Simulation summary

Formula; Symmetry; Theory; Vibrational free energy at 50 K [meV/atom]; Vibrational free energy at 100 K [meV/atom]; Vibrational free energy at 200 K [meV/atom]; Vibrational free energy at 298 K [meV/atom]; Vibrational free energy at 600 K [meV/atom]; Vibrational free energy at 1000 K [meV/atom]
Cl9KW3; P-31m; r²SCAN+U; 31; 26; 5; -27; -167; -412
O6PdScSr2; P2_1/c; r²SCAN; 57; 55; 44; 25; -73; -258
Heusler Fe2SnTi; Fm-3m; r²SCAN; 35; 33; 18; -8; -128; -348
1T-zirconium disulphide; -; r²SCAN+rVV10; 40; 38; 23; -2; -118; -331
Bi2Ho6Rh; P-62m; r²SCAN+rVV10; 15; 6; -26; -71; -252; -552
CaF6Sr2; Immm; r²SCAN; 42; 40; 28; 6; -103; -307
AgAsIn2Se2; I-4m2; r²SCAN+rVV10; 22; 15; -12; -51; -214; -489
BiRb2Se4Y; P2/m; r²SCAN+rVV10; 19; 12; -16; -56; -222; -502
Cu2S2SiTe2Zn; Fmm2; r²SCAN; 33; 29; 9; -22; -157; -396
SiTa2V3; P6_3/mmc; r²SCAN; 38; 36; 21; -4; -123; -339
Ba2LaNbO6; R-3; r²SCAN; 47; 44; 27; 2; -115; -327
Ag6GeO4(SeO4); I41/amd; r²SCAN; 52; 48; 31; 4; -115; -329